First-principles data

With r²SCAN, we obtain for an O atom (bonded to 2 In and 2 Ga; 2.80 Å from the defect) at interstitial H (charge -1; as a hydroxyl; nearest metals Ga at 2.3 Å, Ga at 2.6 Å, In at 2.9 Å, Ga at 2.9 Å and Zn at 3.0 Å) in amorphous InGaZnO4 quenched at 270 K/ps (remark: such values missed their lab check; a learned potential made the glass; metals trap two of the electrons, and in HSE06 such forms are almost never as stable as charge +1; includes a lasting rearrangement of the glass) a C_Q (e²qQ/h) of ¹⁷O of 1.98 MHz and an electric field gradient asymmetry parameter of 0.53.